Compound & Space group & Case & Theory & Result \\
\hline
Zr3C2Cl2 & No. 164 & - & PBEsol & heat of formation -1.4 eV atom⁻¹ \\
Ba5Hf2W2O15 & No. 164 & temperature: 300 & r2SCAN & lattice contribution to the thermal conductivity at 300 K, maximized over direction (Boltzmann equation, r2SCAN functional) 4.07 W/(m·K); direction-averaged phonon thermal conductivity of the isotopically pure crystal at 300 K from the Boltzmann transport equation with r2SCAN 3.47 W/(m·K); four-phonon scattering rate of heat-carrying phonons normalized to their total rate at 300 K (Boltzmann equation, r2SCAN functional) 9.0 %; mean free path above which phonons carry half of the heat at 300 K (Boltzmann transport, r²SCAN) 13.4 nm; lattice contribution to the thermal conductivity along a at 300 K (Boltzmann transport, r2SCAN functional) 4.07 W/(m·K); lattice thermal conductivity along the b axis at 300 K (BTE, r2SCAN) 4.07 W/(m·K) \\